First-principles data

CuMn2V6Ti6 (Fmmm) by HSE06 → computed band gap 0.00 eV
AgNaF4 (Fmmm), magnesium substituting for sodium, 1 of 4 replaced by PBEsol (remark: doubtful: it relaxed to a cell whose proportions differ from the given one's by over 8%) → computed maximum gap around the Fermi energy 3.431 eV, computed HOMO-LUMO energy gap ΔEHL 0.000 eV
Zr5BN4 (I4/m), neutral nitrogen vacancy, 30-atom supercell by OFR2 → density of electronic states g(E) within roughly 0.4 eV on either side of the Fermi level 0.293 states/eV per atom
Cr (Im-3m), Cu substituting for Cr, 1 in 32 by HSE06 → density of electronic states g(E) within roughly 0.4 eV on either side of the Fermi level 0.446 states/eV per atom
ZnCuF5 (C2/c), neutral zinc vacancy, 28-atom cell, chemical potentials of the pure elements by SevenNet-l3i5+D3(BJ) (machine-learned potential) (remark: not the ground state) → formation energy E_f 6.94 eV
Rh2NbCa (110) surface (P4/mmm), film 6.7 angstroms in thickness by rVV10 → density of electronic states g(E) within roughly 0.2 eV on either side of the Fermi level 0.963 states/eV per atom
CoTeI, neutral I vacancy in a sheet, 36-atom cell by r2SCAN+rVV10 → computed HOMO-LUMO energy gap ΔEHL 0.000 eV
Mo2W4Ta3 (10-10) surface (P-3m1), film 7.8 angstroms in thickness by WC → density of electronic states g(E) within roughly 0.2 eV on either side of the Fermi level 0.936 states/eV per atom
Pd7Ti (Fm-3m), neutral titanium vacancy, in the titanium-rich limit, using a cell of 32 atoms by r2SCAN → formation energy E_f 2.68 eV
B2NP (P-4m2), neutral phosphorus antisite on the nitrogen site, 64-atom cell, chemical potentials of the pure elements by PBEsol → formation energy E_f 1.44 eV
BiAgLa2 (P4/mmm), neutral lanthanum self-interstitial, 32-atom supercell by PBEsol → density of electronic states g(E) within roughly 0.4 eV on either side of the Fermi level 0.907 states/eV per atom
Al2Co3Si (110) surface (P4/mmm), film 7.9 angstroms in thickness by LDA → E_vac − EF 5.00 eV
SnZn5Ca5Li (Imm2) by PBEsol → avg. distance from Li to its 14 NNs 3.202 Å
Mo5Ta3 (Im-3m), neutral tantalum antisite on the molybdenum site (next to 8 Mo), in the molybdenum-rich limit, using a cell of 32 atoms by optB88-vdW (remark: doubtful: it includes the strain energy of another functional's geometry) → formation energy E_f 0.07 eV
Cr3C2 (Cmcm) by TM (remark: doubtful: it includes the strain energy of another functional's geometry) → heat of formation -0.12 eV atom⁻¹; vs experimental value: Cr3C2 (Pnma): formation enthalpy -87.86 kJ/mol (298 K)
W2Nb2Ge3Si5 (Pmm2), bismuth substituting for germanium (site 2 of 3), 1 of 6 replaced by vdW-DF-cx (remark: doubtful: it includes the strain energy of another functional's geometry) → energy of substitution 2.52 eV